r2SCAN+rVV10 gives half-Heusler LaPtBi a real part of the dielectric constant at a wavelength of 633 nm of 4.0 and an optical dielectric constant (imaginary part, 633 nm) of 31.
r²SCAN predicts that K3NpO4(O2)2 (space group P21/c) has a theoretical lowest direct bandgap of 0.81 eV and a bandgap calculated with spin–orbit coupling (SOC) of 0.77 eV.
r²SCAN predicts that Ta2Nb5Ru (space group Pbam) has an abs(CQ) for Ru of 83.9 MHz and a highest Ru NQR frequency of 25.1 MHz.
r2SCAN+U predicts that Cu2Co3O8 (space group P-1) has an average net Bader charge per Cu atom of 1.40 e, an average net Bader charge per Co atom of 1.57 e and an average net Bader charge per O atom of -0.94 e.